First-principles data

| compound | symmetry | case | method | surface energy [J/m2] |
|---|---|---|---|---|
| monoclinic W2MoSi6 | C2/m | (100) surface, 3.9 Å thick film | PBEsol | 2.5 |
| cubic Ag2O | - | (111) surface, 10.9 Å thick film | WC | 0.7 |
| hexagonal Ru2B3 | P63/mmc | (10-10) surface, 5.0 Å thick film | PET-MAD-S 1.6 (machine-learned potential) | 2.9 |
| WC-type WN | - | (11-20) surface, 8.5 Å thick film | PBEsol | 2.0 |